Computed values

## Cr3MnSi2B4 (Pmm2)
PBE results
site magnetic moment (max.): 0.69 Bohr magnetons
μ_0M: 0.08 T
absolute value of the spin polarization at E_F: 32 %
energy advantage of parallel spin alignment over the best alternative arrangement: 0.0 meV per magnetic atom

## orthorhombic Li2CrCl4 (Cmce, orthorhombic)
r2SCAN+U results
remark: the magnetic order is undecided
site magnetic moment (max.): 3.47 Bohr magnetons
μ_0M: 0.34 T
energy advantage of parallel spin alignment over the best alternative arrangement: 0.3 meV per magnetic atom

## cubic MnFe3Rh4 (Im-3m, cubic)
r2SCAN results
site magnetic moment (max.): 3.91 Bohr magnetons
μ_0M: 1.95 T
absolute value of the spin polarization at E_F: 55 %
energy advantage of parallel spin alignment over the best alternative arrangement: 67 meV per magnetic atom

## orthorhombic FeCr2O4 (Cmcm, orthorhombic)
r2SCAN+U results
site magnetic moment (max.): 3.46 Bohr magnetons
μ_0M: 0.00 T
energy advantage of parallel spin alignment over the best alternative arrangement: -29 meV per magnetic atom
experiment: FeCr2O4 (spinel, Fd-3m): saturation moment per atom 0.12 μB (4 K)

## RbMnCrTe2 (I-4m2)
r2SCAN+rVV10 results
site magnetic moment (max.): 4.14 Bohr magnetons
μ_0M: 0.00 T
energy advantage of parallel spin alignment over the best alternative arrangement: -446 meV per magnetic atom

## trigonal CuAs2O6 (P-31m, trigonal)
PBEsol results
site magnetic moment (max.): 0.67 Bohr magnetons
μ_0M: 0.13 T
absolute value of the spin polarization at E_F: 100 %
energy advantage of parallel spin alignment over the best alternative arrangement: 17 meV per magnetic atom

## rhombohedral MnThI6 (R-3, rhombohedral)
r2SCAN+U results
site magnetic moment (max.): 4.64 Bohr magnetons
μ_0M: 0.00 T
energy advantage of parallel spin alignment over the best alternative arrangement: -1 meV per magnetic atom

## trigonal Ba2FeOsO6 (P-3m1, trigonal)
r2SCAN results
site magnetic moment (max.): 3.84 Bohr magnetons
μ_0M: 0.17 T

## monoclinic Mg2MnWO6 (P21/c, monoclinic)
r2SCAN+U results
site magnetic moment (max.): 4.06 Bohr magnetons
μ_0M: 0.00 T
energy advantage of parallel spin alignment over the best alternative arrangement: -4 meV per magnetic atom

## Gd4In2O9 (C2/m)
r2SCAN results
site magnetic moment (max.): 6.86 Bohr magnetons
μ_0M: 0.00 T
energy advantage of parallel spin alignment over the best alternative arrangement: -3 meV per magnetic atom

## hexagonal LuTiO3 (P63/mmc, hexagonal)
r2SCAN results
remark: the magnetic order is undecided
site magnetic moment (max.): 0.36 Bohr magnetons
μ_0M: 0.10 T
absolute value of the spin polarization at E_F: 66 %
energy advantage of parallel spin alignment over the best alternative arrangement: 1 meV per magnetic atom

## CuGaO3 (C2/m)
r2SCAN+rVV10 results
site magnetic moment (max.): 1.04 Bohr magnetons
μ_0M: 0.00 T
energy advantage of parallel spin alignment over the best alternative arrangement: -15 meV per magnetic atom